DFT results

- cubic Ba<sub>2</sub>BrSb [Fd-3m], temperature: 300: Boltzmann equation in PET-MAD, on a structure that the potential relaxed and DFT didn't average κ<sub>L</sub> at 300 K (MLIP, BTE) 0.75 W/(m·K), MLIP-BTE lattice thermal conductivity κ<sub>L</sub> in the best-conducting direction at 300 K 0.75 W/(m·K), κ<sub>L</sub> along the lowest-κ direction at 300 K (MLIP, BTE) 0.75 W/(m·K), max-to-min anisotropy ratio of the phonon thermal conductivity at 300 K from BTE calculations with a machine-learned force field 1.00, average isotopically pure lattice thermal conductivity at 300 K (BTE, machine-learning potential) 0.75 W/(m·K), average fractional linewidth Γ/ω at T = 300 K from the phonon BTE with an ML potential 4.70 %